vdW-DF gives ZrSnS₂Se₂ (P3̄m1) a volume of 27.2 Å³ per atom.
SevenNet-l3i5 (machine-learned potential) predicts that Na₂LiGa₃S₃Se₃ (P31c) has a transverse speed of sound in a polycrystal of 1.612 km/s and an elastic Debye temperature of 199.6 K.
HSE predicts that KSn2AsBr2 (P-6m2) has a theoretical band gap of 0.00 eV.
DFT-LDA predicts that a sheet of In₆WSSe₄ has a density of states within about 0.2 eV of the Fermi level of 0.460 states/eV per atom.
GGA-PBEsol predicts that HfTi₃O₈ (C222) (+2.25% uniaxial strain along [100], other dimensions held) has an energy relative to the unstrained cell of 5.172 meV/atom and a uniaxial stress, positive in tension of 6.518 GPa.
DFT-LDA gives Al₂AsP (P4̄m2) (+1.5% uniaxial strain along [001]) a lattice constant a of 3.894 Å, a lattice constant c of 5.613 Å, a density of 3.119 g/cm³, a mean distance to the nearest neighbour of 2.386 Å, a shortest distance from P to its first shell of neighbours of 2.372 Å and a longest distance from P to its first shell of neighbours of 2.372 Å.
GGA-PBE predicts that CuInSe₂ (Pmn2₁) (-2% biaxial strain in the (010) plane) has an energy relative to the unstrained cell of 6.033 meV/atom and a mean in-plane stress, positive in tension of -1.835 GPa.
DFT-LDA predicts that FeSb (P6₃/mmc) (remark: not the ground state) has a net moment of 0.47 μB per atom.
PET-MAD-S 1.6 (machine-learned potential) gives Cd7S2Se5 (Immm) a volume of 22.1 Å³ per atom.
rev-vdW-DF2 gives MoNI (P-6m2) (at 1.5 GPa) a density of states within about 0.2 eV of the Fermi level of 0.496 states/eV per atom.
GGA-PBEsol gives Sc₄InN₅ (C2/m) (+2% biaxial strain in the (001) plane) a volume of 11.7 Å³ per atom.
MACE-MPA-0 (machine-learned potential) predicts that InAlP2 (P-4m2) has a bulk modulus of 87 GPa.
GGA-PBE predicts that CuCoPtNi (Pmmm) has a density of states within about 0.2 eV of the Fermi level of 1.265 states/eV per atom, a mean Fermi velocity of 2.362 10⁵ m/s, a spin polarisation near the Fermi level of -69.49 % and a largest spin moment on one atom of 1.899 μB.
GGA-PBEsol gives Sr₂RuNbO₆ (C2/m) (-1% uniaxial strain along [010]) a lattice constant a of 9.706 Å, a lattice constant b of 5.523 Å, a lattice constant c of 5.646 Å, a density of 6.274 g/cm³, a mean distance to the nearest neighbour of 2.098 Å and a shortest distance from Nb to its first shell of neighbours of 1.972 Å.
r2SCAN+rVV10 gives GaAlAsSb (R3m) (+1.6% biaxial strain in the (0001) plane) an energy relative to the unstrained cell of 5.900 meV/atom and a mean in-plane stress, positive in tension of 2.250 GPa.
GGA-PBE predicts that CoNi₃Si₈ (C2/m) (+2% biaxial strain in the (100) plane) has a theoretical band gap of 0.00 eV.